1. Mo3Ni (space group Pm-3n), (210) surface, no spin: DFT-r2SCAN surface energy per unit area 2.98 J m-2
2. Ag2MgSiTe4 (space group I-4): DFT-r2SCAN optical dielectric constant calculated with r2SCAN 7.90
3. FePt5 (space group Cmmm): DFT-r2SCAN modulus of rigidity (G) 90 GPa, Young's modulus E 242 GPa
4. Sb5Se5S2 (space group C2/m): DFT-r2SCAN formation enthalpy -0.20 eV/atom
5. ZrVSn (space group I4/mmm), (001) surface plane: DFT-r2SCAN E_vac − EF 3.64 eV
6. Ga2GeTe (space group I-42d): r2SCAN+rVV10 formation enthalpy -0.23 eV/atom
7. ZrTa2N (space group P4/nmm): r2SCAN, harmonic lowest zone-center optical phonon frequency from r2SCAN (imaginary modes shown as negative) 77 cm⁻¹, highest Γ-point phonon frequency without LO-TO splitting (r2SCAN) 553 cm⁻¹, lowest cell-doubling phonon frequency (r2SCAN, negative if imaginary) 37 cm⁻¹, frequency of the most unstable phonon mode from r2SCAN (negative, or 0 if all modes are stable) 0 cm⁻¹, maximum phonon wavenumber at the r2SCAN level 560 cm⁻¹, average phonon frequency (r2SCAN) 235 cm⁻¹
8. Ag2HgGeS4 (space group Pna2_1): DFT-r2SCAN crystallographic density Dx 5.53 g/cc, E_compound − E_competing phases -9 meV/atom, cohesion energy 3.04 eV/atom; vs lab value: Ag2HgGeS4 (orthorhombic): density = 5.629 g/cm³ (X-ray density)
9. BaSn2S3 (space group P2_1/m), Na interstitial: the study of a defect in DD-RSH-CAM (with r2SCAN+rVV10's lattice and size correction) DD-RSH-CAM donor transition level below the conduction band minimum 0.35 eV, DD-RSH-CAM acceptor ionisation energy of the defect, measured from the valence band edge 1.66 eV, DD-RSH-CAM energy separation between the deepest defect level and the nearer of the VBM and CBM 0.35 eV
10. AgPb4O4Cl (space group P4/n): r2SCAN+rVV10 net magnetization 0.00 μ_B/atom
11. Ni27Si36N (space group Cm), no spin: DFT-r2SCAN crystallographic density Dx 5.35 g/cc, cohesion energy 5.02 eV/atom, density of states at the Fermi level 0.296 per eV per atom
12. N6S5 (space group C2/c), interstitial Cu: r2SCAN+rVV10, against HSE06's band edges donor level below the CBM 0.56 eV, depth of the defect's deepest level from the nearer band edge 0.56 eV
13. Hf15PdC8N8 (space group P1): DFT-r2SCAN modulus of rigidity (G) 172 GPa, Young's modulus E 420 GPa
14. Hf3C2 (space group Fddd): DFT-r2SCAN net magnetization 0.00 μ_B/atom
15. YAlSe3 (space group P2_1/c): the study of doping limits (r2SCAN+rVV10, against HSE06's band edges) p-type pinning level E_pin − E_VBM 0.36 eV, n-type doping limit below the conduction band minimum 0.185 eV
16. GeSi7 (space group P-43m), missing Si atom: the study of a defect in DD-RSH-CAM (with r2SCAN's lattice and size correction) DD-RSH-CAM donor transition level below the conduction band minimum 0.81 eV
17. Au5Sn7 (space group C2/m): r2SCAN+rVV10 (remark: with most of the surface rearranged) Wulff shape elongation 1.07, Wulff shape flatness 1.01, surface area fraction of the dominant form on the equilibrium crystal shape 21 %, weighted surface energy of the Wulff shape 0.704 J m-2, formation energy of a 5 nm nanoparticle 0.072 eV/atom, equilibrium morphology sphericity 0.96
18. thortveitite-type cadmium pyrovanadate: DFT-r2SCAN modulus of rigidity (G) 30 GPa, Young's modulus E 81 GPa
19. ludwigite-type Ni2AlO2(BO3): r2SCAN+U crystallographic density Dx 4.87 g/cc, E_compound − E_competing phases -24 meV/atom; vs lab value: density = 4.65 g/cm³ (X-ray density, X-ray diffraction)
20. Ti3MnCo4 (space group R-3m): DFT-r2SCAN (remark: 64% if the elements aren't told apart) surface area fraction of the dominant form on the equilibrium crystal shape 35 %
21. Gd2Mo2O7 (space group I4_1/a): r2SCAN+U formation enthalpy -2.91 eV/atom
22. TiNb2N (space group P4/nmm), (111) surface plane: DFT-r2SCAN surface energy per unit area 2.03 J m-2
23. aluminium arsenate (space group I-4), neutral missing O atom, O-rich: DFT-r2SCAN defect formation enthalpy ΔHf 3.30 eV
24. lithium scandium double tungstate (space group C2/c): DFT-HSE06 computed VBM–CBM gap 4.89 eV
25. SmZrPt6 (space group P4/mmm): DFT-r2SCAN (remark: 4f levels left out) computed VBM–CBM gap 0.00 eV
26. NaLiTe (space group Pnma): HSE06+D3 net magnetization 0.00 μ_B/atom
27. milotaite (PdSbSe): r2SCAN+rVV10 surface energy γ of the lowest-energy face in its most stable termination 0.68 J m-2, work function ϕ of the energetically favoured termination of the easiest-to-form crystal face 4.93 eV
28. HfZr2 (space group Cmcm): DFT-r2SCAN modulus of rigidity (G) 48 GPa, Young's modulus E 124 GPa
29. Ti4CH3 (space group R-3m), (0001) surface plane: DFT-r2SCAN nitrogen adsorption energy calculated with the r²SCAN functional -3.52 eV
30. HfGe (space group Pnma), dilute-limit La incorporation: DFT-r2SCAN E_sol(La) -0.35 eV, La dissolution enthalpy under solute-saturated conditions 1.97 eV, ΔV per La atom 16.6 Å^3
31. ScSbO3 (space group Pmmn), (112) surface plane: DFT-r2SCAN (remark: perhaps lowered by a distortion) surface energy per unit area 0.14 J m-2
32. HgCdTe2 (space group P-4m2): HSEsol computed VBM–CBM gap 0.67 eV